Simulation summary

SnGeBi2Se5 (010) surface (Cm), 5.8 Å slab by r2SCAN meta-GGA → surface energy per unit area 0.10 J m⁻²
Ta6CrRu (100) surface (I4/mmm), 6.7 Å slab by HSE06 hybrid DFT (remark: doubtful: it includes the strain energy of another functional's geometry) → surface energy per unit area 3.12 J m⁻²
Y2Pt4InAl (P-3m1), (10-10) surface, 11.5 Å film by OFR2 (remark: doubtful: it includes the strain energy of another functional's geometry) → surface energy per unit area 1.76 J m⁻²
FeRh5Ga4 (110) surface (P4/mmm), 6.3 Å slab by AM05 (remark: doubtful: it includes the strain energy of another functional's geometry) → surface energy per unit area 1.76 J m⁻²
Ti2VSi2Ge (100) surface (Cmmm), 10.6 Å slab by vdW-DF2 (remark: doubtful: it includes the strain energy of another functional's geometry) → surface energy per unit area 0.90 J m⁻²
ScZrTe (P4/nmm), (001) surface, 7.9 Å film by mBEEF (remark: doubtful: it includes the strain energy of another functional's geometry) → surface energy per unit area 1.07 J m⁻²
BaGaSbF (100) surface (P4/nmm), 7.2 Å slab by TM (remark: doubtful: it includes the strain energy of another functional's geometry) → surface energy per unit area 0.53 J m⁻²
L10 AuCu (P4/mmm), (101) surface, 11.1 Å film by HSE06 hybrid DFT (remark: doubtful: it includes the strain energy of another functional's geometry) → surface energy per unit area 1.01 J m⁻²
CaPtAs (11-20) surface (P-6m2), 6.3 Å slab by DFT-LDA (remark: doubtful: it includes the strain energy of another functional's geometry) → surface energy per unit area 1.22 J m⁻²
Hf6MnZn5 (001) surface (Immm), 13.7 Å slab by r2SCAN meta-GGA → surface energy per unit area 1.90 J m⁻²
Rb2PdH4 (100) surface (I4/mmm), 9.0 Å slab by r2SCAN meta-GGA → surface energy per unit area 0.24 J m⁻²
Hf2S3 (11-20) surface (R-3), 9.1 Å slab by SevenNet-0 (machine-learned potential) → surface energy per unit area 0.65 J m⁻²